| crystal | space group | case | method | result | experimental value |
|---|---|---|---|---|---|
| Sr$_2$ZnSi$_3$ | Fmmm | - | r2SCAN, harmonic | min. optical phonon freq. at Γ (DFT-r2SCAN, neg. if imag.) 82 cm⁻¹; highest zone-centre mode frequency from r²SCAN, neglecting LO–TO splitting 435 cm⁻¹; r2SCAN frequency of the softest cell-doubling mode (imaginary shown as negative) 58 cm⁻¹; frequency of the leading phonon instability in r²SCAN (negative, 0 if no mode is unstable) 0 cm⁻¹; maximum phonon frequency (r2SCAN) 435 cm⁻¹; mean phonon wavenumber at the r²SCAN level 191 cm⁻¹ | - |
| La$_4$ZnTe$_3$ | Pm$\bar{3}$m | element: Zn | r2SCAN+rVV10, harmonic | single-axis r.m.s. atomic displacement √⟨u²⟩ of Zn at T = 298 K (r2SCAN meta-GGA) 0.119 Å | - |
| GeSiO$_3$ | R$\bar{3}$ | - | HSE06+D3 | calculated band gap 2.27 eV | - |
| Lu$_3$Au$_3$Sb$_4$ | I$\bar{4}$3d | - | r2SCAN | formation enthalpy -0.79 eV/atom | - |
| SiAsS | P$\bar{1}$ | - | r2SCAN+D4 | atomic volume 23.4 Å³/atom | - |
| N-Nb$_2$O$_5$ | - | - | r2SCAN+rVV10 | formation enthalpy -2.91 eV/atom | Nb2O5 (phase not stated): formation enthalpy -463.2 kcal/mol (298 K) |
| NdMg$_4$Ga$_2$ | P4$_2$/mnm | (221)-oriented surface | r2SCAN | work function φ 3.68 eV | - |
| CdBe$_4$Te$_5$ | I$\bar{4}$m2 | - | r2SCAN | atomic volume 24.9 Å³/atom | - |